{"formula": "K2MnV2O7 (001) surface", "sg": "No. 113", "xc": "r2SCAN+rVV10", "ionization energy [eV]": 2.89}
{"formula": "Tl2MgSnTe4 (110) surface", "sg": "No. 121", "xc": "r2SCAN+rVV10", "ionization energy [eV]": 4.64}
{"formula": "HgZn2PdO4", "sg": "P2/m", "case": "(001) surface", "xc": "r²SCAN", "ionization energy [eV]": 5.38}
{"formula": "Cu2CdGeSe2S2 (100) surface", "sg": "No. 5", "xc": "r²SCAN", "ionization energy [eV]": 5.03}
{"formula": "YTa2O5N (001) surface", "sg": "No. 4", "xc": "r²SCAN", "ionization energy [eV]": 5.48}
{"formula": "MgAl2Te4 (010) surface", "sg": "No. 38", "xc": "r2SCAN+rVV10", "ionization energy [eV]": 4.18}
{"formula": "Sr4Ti3Nb2O15", "sg": "R-3m", "case": "(01-12) surface", "xc": "r²SCAN", "ionization energy [eV]": 5.77}
{"formula": "PbSe4", "sg": "P212121", "case": "(001) surface", "xc": "r2SCAN+rVV10", "ionization energy [eV]": 5.22}
{"formula": "Li2PbSe3 (110) surface", "sg": "No. 36", "xc": "r2SCAN+rVV10", "ionization energy [eV]": 5.48}
{"formula": "Cd2AuAlS4", "sg": "I-42m", "case": "(101) surface", "xc": "r²SCAN", "ionization energy [eV]": 5.96}
{"formula": "InAl2Sb3 (010) surface", "sg": "No. 9", "xc": "r2SCAN+rVV10", "ionization energy [eV]": 4.97}
{"formula": "SOF2 (010) surface", "sg": "No. 8", "xc": "r2SCAN+rVV10", "ionization energy [eV]": 8.18}
{"formula": "K3TaNb2B6O18 (010) surface", "sg": "No. 7", "xc": "r²SCAN", "ionization energy [eV]": 6.60}
{"formula": "ordered Ge0.5Si0.5C (110) surface", "sg": "No. 115", "xc": "r2SCAN+rVV10", "ionization energy [eV]": 5.52}
{"formula": "Sr3La2O6 (10-1) surface", "sg": "No. 12", "xc": "r²SCAN", "ionization energy [eV]": 3.93}
{"formula": "CuAsSe (100) surface", "sg": "No. 62", "xc": "r²SCAN", "ionization energy [eV]": 4.46}
{"formula": "Cs2MgTiTe4 (001) surface", "sg": "No. 15", "xc": "r2SCAN+rVV10", "ionization energy [eV]": 4.57}
{"formula": "SrMo2O7 (001) surface", "sg": "No. 14", "xc": "r²SCAN", "ionization energy [eV]": 8.17}
{"formula": "Mg2SnSe4 (100) surface", "sg": "No. 62", "xc": "r2SCAN+rVV10", "ionization energy [eV]": 6.48}
{"formula": "Li2Ta2TeO9 (11-20) surface", "sg": "No. 161", "xc": "r²SCAN", "ionization energy [eV]": 7.65}
{"formula": "La2BeO4 (101) surface", "sg": "No. 14", "xc": "r²SCAN", "ionization energy [eV]": 5.17}
{"formula": "Cd2Te3O8 (001) surface", "sg": "No. 15", "xc": "r²SCAN", "ionization energy [eV]": 6.47}
{"formula": "GaTeCl (010) surface", "sg": "No. 58", "xc": "r2SCAN+rVV10", "ionization energy [eV]": 6.78}
{"formula": "MgZr7O15 (1-31) surface", "sg": "No. 2", "xc": "r²SCAN", "ionization energy [eV]": 6.95}